First-principles data

We ran PBEsol on a random distribution of Cl on the Al sublattice of Al1 Ti1 in P4/mmm, tetragonal (12% of Al sites, equivalent to 5.9 per 100 total lattice sites) (remark: many defects may have changed form on relaxing) and found that its smallest nearest-neighbour separation between chlorine atoms is 2.81 Å, its d_min(Cl–Al) is 2.82 Å, its d_min(Cl–Ti) is 2.24 Å, its smallest nearest-neighbour separation between aluminum atoms is 2.62 Å, its d_min(Al–Ti) is 2.65 Å and its smallest nearest-neighbour separation between titanium atoms is 2.65 Å.